Computed values

r²SCAN+SOC run on orthorhombic Ba4OP2 (Cmce), +1% (001) biaxial strain finished: E_strain = 1.171 meV per atom, mean biaxial stress (tension positive) = 0.583 GPa
r²SCAN+SOC run on tetragonal I4K2Se (I4/mmm), +2.25% [001]/[110] shear strain finished: E_strain = 0.249 meV per atom, tangential stress = 0.081 GPa
SevenNet-0 (machine-learned potential) run on tetragonal Fe6GeZn (P4/mmm), -0.8% (001) biaxial strain finished: E_strain = 0.672 meV per atom, mean biaxial stress (tension positive) = -1.115 GPa
DFT (LDA) run on hexagonal GaPtZr (P6_3/mmc), uniaxial strain ε = +1.5% along [11-20] (remark: doubtful) finished: E_strain = 2.540 meV per atom